First-principles data

r2SCAN molecular dynamics gives the recoil ejection of S from the surface of ML WS2 (kick 25° from the outward normal at a random open azimuth to the S atom, which has 3 S-W bonds to the surface and is outermost, 1.39 nm² cell at 0 K, one trajectory after a recoil of 6.614 eV) a mag. moment on the S (atomic spheres, 10.34 fs) of 0.00 Bohr magnetons, a mag. moment on the S (atomic spheres, 21.75 fs) of 0.00 Bohr magnetons, a mag. moment on the S (atomic spheres, 43.32 fs) of 0.18 Bohr magnetons, a mag. moment on the S (atomic spheres, 77.3 fs) of 0.98 Bohr magnetons, a mag. moment on the S (atomic spheres, 124.01 fs) of 1.07 Bohr magnetons and a mag. moment on the S (atomic spheres, 174.97 fs) of 1.10 Bohr magnetons.